Computed values

crystal  symmetry  theory  remark  formation energy [eV per atom]  observed
Zn2Hg4Se5Te  #156  DFT (LDA)  doubtful: it includes the strain energy of another functional's geometry  -0.26  -
Ba2SiS4 (barium thiosilicate)  #11  DFT-PBEsol  -  -1.70  -
Na2LaBiTe4  P2/m  DFT (LDA)  -  -0.93  -
Hf2TaNbN4  #156  r²SCAN+rVV10  -  -1.66  -
Zr2TiIr2In3  #38  DFT-r2SCAN  -  -0.68  -
La2IrTe  #166  optB88-vdW  -  -1.19  -
Ba3SrO8  Immm  MACE-MPA-0+D3(BJ) (machine-learned potential)  -  -2.14  -
Cu3Al  I4/mmm  DFT (LDA)  doubtful: it includes the strain energy of another functional's geometry  -0.20  Cu3Al (phase not stated): formation enthalpy = -16.8 kcal/mol (298 K)
BaCaZn2Ga2  #164  OFR2  -  -0.43  -
Cd2SbI  #122  DFT-HSE06  -  -0.38  -
CuAu-ordered InGaP2  -  RPA@r²SCAN  -  -0.39  -
Hg2Zn4Se3Te3  P3m1  DFT (LDA)  doubtful: it includes the strain energy of another functional's geometry  -0.34  -